DFT results

We ran r2SCAN+rVV10 on Ca₈As₅Cl [I-4] and found that its computed energy gap is 1.75 eV.

When Cs₂RbAg₃P₂ [R-3m] is calculated with r2SCAN+rVV10, the splitting of the top two valence bands is 0.04 eV.

We ran r²SCAN on RhSi₄As₄ [P1] and found that its ε2^inter(3 eV) is 17 and its ε2^inter(5 eV) is 16.

We ran r²SCAN on V9Ga2Sn [Pmmm] and found that its dNN(V–V) is 2.33 angstrom, its nearest-neighbour bond length d(V–Ga) is 2.63 angstrom and its nearest-neighbour bond length d(V–Sn) is 2.74 angstrom.

When Sr₆Sn₂N [P-3m1] is calculated with r²SCAN, the modulus of rigidity (G) is 20.4 GPa, the tensile modulus is 50.1 GPa, the Poisson's ratio σ is 0.23, the theoretical density is 4.43 g/cc, the bulk modulus is 30.7 GPa and the A^U is 0.86.

When Zr₂CrNiIr₂Al₂ [P-4m2] is calculated with r²SCAN, the ε′(633 nm) is 11 and the imaginary part of the relative permittivity at 633 nm is 22.

When CoSe₅ [P2/m] is calculated with r²SCAN, the ε2^inter(0.5 eV) is 31, the ε2^inter(0.75 eV) is 14, the ε2^inter(1 eV) is 12, the ε2^inter(1.25 eV) is 15, the ε2^inter(1.5 eV) is 25 and the ε2^inter(2 eV) is 22.

When RaTi(BO₃)₂ [R-3m] is calculated with r²SCAN, the conduction-band effective mass parallel to the ab plane is 1.5 mₑ.

When ScHfSi2 [Amm2] is calculated with r²SCAN, the small-sphere absorption in water over the 400–700 nm range is 13 μm²/μm³ and the small-sphere absorption in water over the 700–1350 nm range is 6.1 μm²/μm³.

We ran r²SCAN on Y2Hf3Si4 [P21/c] and found that its Vzz(Y) is 3.98 ×10²¹ V/m² and its yttrium electric field gradient (EFG) asymmetry parameter is 0.64.

We ran r²SCAN on TiTaVIr [Pmmm] and found that its worst-axis ρ0λ is 17.9 ×10⁻¹⁶ Ω m².

When Ba₂LuTcO₆ [Fm-3m] is calculated with HSE, the computed energy gap is 0.75 eV.

When Ce₂TaIr₄Si₃ [P-4m2] is calculated with r²SCAN, the worst-axis ρ0λ is 105 ×10⁻¹⁶ Ω m².

When Sc5HfIn2 [Pbam] is calculated with r²SCAN, the net magnetic moment μ is 0.54 μB/atom.

When MnSc₇Cl₁₂ [R-3] is calculated with r²SCAN, the enthalpy of formation is -1.99 eV per atom.

We ran HSE on Ac₃Al₂CrO₉ [P-3m1] and found that its computed energy gap is 4.84 eV.